Sr₂Cu (#58)
functional: vdW-DF-C09
remark: without LO-TO splitting
highest phonon wavenumber at q = 0 (without LO–TO splitting): 155 cm-1

Ta₂WB₆ (#166)
functional: HISS
atomic volume: 8.9 Å³/atom

CaPd₂GeAs (#42)
functional: PBEsol
electronic density of states near the Fermi level (within about 0.4 eV): 0.465 states/eV per atom
highest Gamma-point phonon wavenumber of the calculated cell: 240.4 cm-1

Hf₂GaO (#160)
functional: LDA
atomic volume: 14.6 Å³/atom

ZnLuGaSe₂STe (#1)
functional: HSE06
calculated smallest direct gap: 2.919 eV
m_h* (harmonic average over directions): 0.497 mₑ
G_VRH: 11.00 GPa
Hill-averaged Young's modulus: 28.96 GPa
VRH Poisson's ratio: 0.316
polycrystalline P-wave velocity: 2.765 km/s

Zn₂Sc₂Zr (#139)
functional: r2SCAN
electronic density of states near the Fermi level (within about 0.2 eV): 0.803 states/eV per atom
orientationally averaged unscreened plasma frequency: 3.533 eV
unscreened plasma energy in the basal plane: 3.907 eV
ħω_p,c: 2.631 eV
orientation-averaged ρλ product: 15.73 10⁻¹⁶ Ω m²
(ρλ)_ab: 12.81 10⁻¹⁶ Ω m²

NbRuSi (P-6m2)
functional: SCAN
calculated band-gap energy: 0.00 eV
observed: NbRuSi (TiFeSi type, oI36, Ima2): band gap = 0 eV (a metal, no gap)

ZrTi3C4 (I4/mmm)
functional: GAM
calculated band-gap energy: 0.00 eV

Y2TeSe (R3m), -0.75% uniaxial strain along [11-20]
functional: r2SCAN
unit-cell parameter c: 21.86 Å
density: 6.024 g/cm^3
average nearest-neighbor distance ⟨d_NN⟩: 2.909 Å
shortest center-to-vertex distance in the Y coordination polyhedron: 2.821 Å
d_max from Y to its first coordination shell: 3.149 Å
mean transverse strain ε_trans: 0.196 %

KH₂I (#59)
functional: HSE06
calculated band-gap energy: 5.24 eV

TiNiCuAl (#216)
functional: LDA
atomic volume: 12.3 Å³/atom

Ca₂Sc₆O (#225)
functional: r2SCAN
formation energy from the elements: -0.43 eV/atom

InZr6Al (P4/mmm)
functional: PET-OMat-S (machine-learned potential)
remark: without LO-TO splitting
highest phonon wavenumber at q = 0 (without LO–TO splitting): 250 cm-1

K₃TaTe₄ (#217)
functional: LDA
calculated band-gap energy: 1.06 eV

ZrS3 (P21/m), -3% uniaxial strain along [010]
functional: rVV10
lowest optical phonon frequency at Γ (imaginary shown as negative): 77.19 cm-1

Y₂CuZnP₂O₂ (#115), on the lattice of Y2CuZnAs2O2
functional: MACE-MPA-0 (machine-learned potential)
remark: without LO-TO splitting
highest phonon wavenumber at q = 0 (without LO–TO splitting): 458 cm-1